[transition-state theory on rev-vdW-DF2//r²SCAN+rVV10] NiAl(110) (clean surface), reaction HfCp(NMe2)3 → Hf(NMe2)3* + C5H5* (HfCp(NMe2)3 = (cyclopentadienyl)tris(dimethylamido)hafnium), 0.92 nm² slab cell, gas phase at 10 Pa (remark: this method missed its lab check on sticking probabilities; a lower path may exist; crowded by its periodic images; with estimated vibrations): log10 of the net rate per site in s⁻¹, ignoring competing reactions (150 °C) = -15.5, log10 of the net rate per site in s⁻¹, ignoring competing reactions (250 °C) = -13.7, log10 of the net rate per site in s⁻¹, ignoring competing reactions (350 °C) = -12.5, log10 of the net rate per site in s⁻¹, ignoring competing reactions (450 °C) = -12.5
[transition-state theory on rev-vdW-DF2//r²SCAN+rVV10] clean Cu(111) surface, reaction SiC4H11* → C4H9* + SiH* + H* at a full inhibitor layer of butylsilane (bound by SiH3(nBu) → SiC4H11* + ½ H2; 6.1 per nm²), 1.48 nm² of surface per supercell (remark: r2SCAN+rVV10 missed its lab check on layers' densities and losses; a higher saddle may lie on the way; a surface atom is also pulled from its site; other bonds change too; the product can fall back, so it assumes a further step that takes 1 s; the products may lie far above their lowest places; with estimated vibrations): log10 of the net rate per site in s⁻¹, ignoring competing reactions (150 °C) = -17.3, log10 of the net rate per site in s⁻¹, ignoring competing reactions (250 °C) = -14.1, log10 of the net rate per site in s⁻¹, ignoring competing reactions (350 °C) = -11.9, log10 of the net rate per site in s⁻¹, ignoring competing reactions (450 °C) = -10.4
[transition-state theory on r²SCAN+rVV10] bare TiN(100), reaction HfCl4 → HfCl3* + Cl* at a full inhibitor layer of butanal (bound by butanal → C4H7O* + ½ H2; 5.6 per nm²), less one molecule per cell,, 1.78 nm² cell, gas at 10 Pa (remark: not checked against measurements; from a constrained structure, not a true saddle; other bonds change too; the top may be a constrained point on the way into the layer; with estimated vibrations): log10 of the net rate per site in s⁻¹, ignoring competing reactions (150 °C) = -3.6, log10 of the net rate per site in s⁻¹, ignoring competing reactions (250 °C) = -3.0, log10 of the net rate per site in s⁻¹, ignoring competing reactions (350 °C) = -2.6
[transition-state theory on r²SCAN+rVV10] (2×1)-O/Mo(110) with 1/2 ML of O at 3-fold sites, reaction O-[C3H9Si]* + Hf(NMe2)4 → O-Hf(NMe2)3* + [C3H9Si]NMe2 (Hf(NMe2)4 = tetrakis(dimethylamido)hafnium) at a full inhibitor layer of (dimethylamino)trimethylsilane (bound by SiMe3(NMe2) → SiC3H9* + C2H6N*; 1.1 per nm²), 1.82 nm² slab cell, gas phase at 10 Pa (remark: not checked against measurements; from a constrained structure, not a true saddle; other bonds change too; the top is only an upper limit; the top may be a constrained point on the way into the layer; with estimated vibrations): log10 of the net rate per site in s⁻¹, ignoring competing reactions (150 °C) = -20.1, log10 of the net rate per site in s⁻¹, ignoring competing reactions (250 °C) = -17.7, log10 of the net rate per site in s⁻¹, ignoring competing reactions (350 °C) = -16.0
[transition-state theory on r²SCAN+rVV10] amorphous HfO2 with 6.7×10¹⁴ OH/cm², reaction O-H* + HfCpCl3 → O-Hf(C5H5)Cl2* + HCl (HfCpCl3 = trichloro(cyclopentadienyl)hafnium) at a full inhibitor layer of aniline (bound by aniline + OH* → C6H6N* + H2O; 4.2 per nm²), 1.19 nm² slab cell, gas phase at 10 Pa (remark: not checked against measurements; a higher saddle may lie on the way; from a constrained structure, not a true saddle; one patch of a glass that a learned potential made; the products lie above the transition state; with estimated vibrations): log10 of the net rate per site in s⁻¹, ignoring competing reactions (150 °C) = -26.1, log10 of the net rate per site in s⁻¹, ignoring competing reactions (250 °C) = -21.6, log10 of the net rate per site in s⁻¹, ignoring competing reactions (350 °C) = -18.6
[transition-state theory on optB88-vdW//r²SCAN+rVV10] amorphous Si3N4 with 4.3 NH2 and 4.3 NH per nm², reaction N-H* + Ru(EtCp)2 → N-Ru(EtCp)* + EtCpH (Ru(EtCp)2 = bis(ethylcyclopentadienyl)ruthenium) at a full inhibitor layer of 1,2-ethanedithiol (bound by ethanedithiol + NH2* → C2H5S2* + NH3; 3.4 per nm²), 1.16 nm² cell, gas at 10 Pa (remark: not checked against measurements; an unconfirmed saddle; crowded by its periodic images; its edge-sharing tetrahedra may be unusually reactive; one patch of a glass that a learned potential made; the reference layer relaxed to a lower form; the separated products may be too high; the slab has a lower form; with estimated vibrations): log10 of the net rate per site in s⁻¹, ignoring competing reactions (150 °C) = -27.2, log10 of the net rate per site in s⁻¹, ignoring competing reactions (250 °C) = -22.3, log10 of the net rate per site in s⁻¹, ignoring competing reactions (350 °C) = -18.9
[transition-state theory on optB88-vdW//r²SCAN+rVV10] methylated amorphous SiO2 (a model of SiOCH), with 2.8 Si-CH3 and 1.4 OH per nm², carrying the product of O-H* + Mo(MeCp)(CO)2(NO) → O-Mo(CO)2(NO)* + MeCpH, reaction Mo(CO)2(NO)* + H2 → Mo(CO)(NO)(H2)* + CO, 1.45 nm² slab cell, gas phase at 10 Pa (remark: not checked against measurements; a lower path may exist; one patch of a glass that a learned potential made; the slab may have a lower form): log10 of the net rate per site in s⁻¹, ignoring competing reactions (150 °C) = -19.2, log10 of the net rate per site in s⁻¹, ignoring competing reactions (250 °C) = -14.8, log10 of the net rate per site in s⁻¹, ignoring competing reactions (350 °C) = -11.9, log10 of the net rate per site in s⁻¹, ignoring competing reactions (450 °C) = -9.7
[transition-state theory on r²SCAN+rVV10] wurtzite CoO(0001) with 5.7 bridging OH per nm² (a model of native cobalt oxide), reaction [C6H6N]* + Ru(EtCp)2 → EtCp* + [C6H6N]Ru(EtCp) (Ru(EtCp)2 = bis(ethylcyclopentadienyl)ruthenium) at a full inhibitor layer of aniline (bound by aniline + OH* → C6H6N* + H2O; 3.6 per nm²), less one molecule per cell,, 1.40 nm² slab cell, gas phase at 10 Pa (remark: not checked against measurements; from a constrained structure, not a true saddle; with estimated vibrations): log10 of the net rate per site in s⁻¹, ignoring competing reactions (150 °C) = -29.6, log10 of the net rate per site in s⁻¹, ignoring competing reactions (250 °C) = -23.5, log10 of the net rate per site in s⁻¹, ignoring competing reactions (350 °C) = -19.6
[transition-state theory on rev-vdW-DF2//r²SCAN+rVV10] bare cubic-phase TaN(100) with a distortion, reaction [C2H3O2]* + HfCl4 → Cl* + [C2H3O2]HfCl3* at a full inhibitor layer of acetic acid (bound by AcOH → C2H3O2* + ½ H2; 5.2 per nm²), 1.54 nm² slab cell, gas phase at 10 Pa (remark: not checked against measurements; in the adsorbed product the ligand only bridges to the surface; its electronic state is in doubt; the ideal slab's distortion is peculiar to this cell; the product can fall back, so it assumes a further step that takes 1 s; with estimated vibrations): log10 of the net rate per site in s⁻¹, ignoring competing reactions (150 °C) = -10.7, log10 of the net rate per site in s⁻¹, ignoring competing reactions (250 °C) = -9.1, log10 of the net rate per site in s⁻¹, ignoring competing reactions (350 °C) = -9.6
[transition-state theory on optB88-vdW//r²SCAN+rVV10] bare W(110), reaction MoF6 → MoF5* + F* at a full inhibitor layer of ethanol (bound by EtOH → C2H5O* + ½ H2; 6.7 per nm²), less one molecule per cell,, 1.48 nm² cell, gas at 10 Pa (remark: not checked against measurements; each molecule is taken to wait as the bound ion; from a constrained structure, not a true saddle; the adsorbed precursor is ionized, so this holds only at about one per cell; the inhibitors move aside, over an unknown barrier; the reference layer relaxed to a lower form; the top may be a constrained point on the way into the layer; with estimated vibrations): log10 of the net rate per site in s⁻¹, ignoring competing reactions (250 °C) = -0.4, log10 of the net rate per site in s⁻¹, ignoring competing reactions (400 °C) = -0.6, log10 of the net rate per site in s⁻¹, ignoring competing reactions (550 °C) = -1.7
[transition-state theory on r²SCAN+rVV10] bare Ru(0001), reaction Ru(tmm)(CO)3 → Ru(tmm)(CO)2* + CO* (Ru(tmm)(CO)3 = tricarbonyl(trimethylenemethane)ruthenium) at a full inhibitor layer of (tert-butyl)(dimethylamino)dimethylsilane (bound by SiMe2(tBu)(NMe2) → SiC8H20N* + ½ H2; 1.9 per nm²), less one molecule per cell,, 1.57 nm² cell, gas at 10 Pa (remark: not checked against measurements; an unconfirmed saddle; with estimated vibrations): log10 of the net rate per site in s⁻¹, ignoring competing reactions (150 °C) = 4.2, log10 of the net rate per site in s⁻¹, ignoring competing reactions (250 °C) = 4.2, log10 of the net rate per site in s⁻¹, ignoring competing reactions (350 °C) = 4.1
[transition-state theory on rev-vdW-DF2//r²SCAN+rVV10] H-terminated Ge(100)-(2×1), one H per surface dimer atom, reaction HfCl4 → HfCl3* + Cl*, 1.28 nm² slab cell, gas phase at 10 Pa (remark: this method missed its lab check on sticking probabilities; the product can fall back, so it assumes a further step that takes 1 s; with estimated vibrations): log10 of the net rate per site in s⁻¹, ignoring competing reactions (150 °C) = -21.8, log10 of the net rate per site in s⁻¹, ignoring competing reactions (250 °C) = -20.2, log10 of the net rate per site in s⁻¹, ignoring competing reactions (350 °C) = -19.1, log10 of the net rate per site in s⁻¹, ignoring competing reactions (450 °C) = -18.3
[transition-state theory on r²SCAN+rVV10] a-TiO2 at 4.1 OH nm⁻² with surface-bound O-MoH(C5H5)2* from the Cp2MoH2 + O-H* step with H2 elimination, reaction MoH(C5H5)2* + H2 → MoH2(C5H5)2* + H* (with that H on an atom that held the fragment, and then MoC10H12 leaves to the gas), 1.46 nm² slab cell, gas phase at 10 Pa (remark: not checked against measurements; an approximate top, which may be no true saddle; an upper limit; one patch of a glass that a learned potential made; with estimated vibrations): log10 of the net rate per site in s⁻¹, ignoring competing reactions (150 °C) = -4.5, log10 of the net rate per site in s⁻¹, ignoring competing reactions (250 °C) = -2.9, log10 of the net rate per site in s⁻¹, ignoring competing reactions (350 °C) = -1.8, log10 of the net rate per site in s⁻¹, ignoring competing reactions (450 °C) = -1.0
[transition-state theory on rev-vdW-DF2//r²SCAN+rVV10] amorphous WO3 with 4.1 OH per nm² (a model of tungsten's native oxide), carrying the product of O-H* + Ru(cymene)(chd) → O-Ru(chd)(cymene·H)*, reaction Ru(chd)(cymene·H)* + H2 → RuH(chd)* + cymene·H2 (with further changes of bonds), 1.46 nm² slab cell, gas phase at 10 Pa (remark: not checked against measurements; a lower path may exist; one patch of a glass that a learned potential made; other bonds change too): log10 of the net rate per site in s⁻¹, ignoring competing reactions (150 °C) = -8.3, log10 of the net rate per site in s⁻¹, ignoring competing reactions (250 °C) = -5.9, log10 of the net rate per site in s⁻¹, ignoring competing reactions (350 °C) = -4.3, log10 of the net rate per site in s⁻¹, ignoring competing reactions (450 °C) = -3.1
[transition-state theory on rev-vdW-DF2//r²SCAN+rVV10] a-Si2N2O with mixed termination (1.7 NH2 + 3.4 OH + 3.4 NH per nm²), reaction O-H* + Ru(EtCp)2 → O-Ru(EtCp)* + EtCpH (Ru(EtCp)2 = bis(ethylcyclopentadienyl)ruthenium) at a full inhibitor layer of (dimethylamino)trimethylsilane (bound by SiMe3(NMe2) + H* → SiC3H9* + C2H7N; 2.5 per nm²), less one molecule per cell,, 1.18 nm² slab cell, gas phase at 10 Pa (remark: not checked against measurements; its edge-sharing tetrahedra may be unusually reactive; one patch of a glass that a learned potential made; the slab has a lower form; with estimated vibrations): log10 of the net rate per site in s⁻¹, ignoring competing reactions (150 °C) = -25.8, log10 of the net rate per site in s⁻¹, ignoring competing reactions (250 °C) = -21.2, log10 of the net rate per site in s⁻¹, ignoring competing reactions (350 °C) = -18.0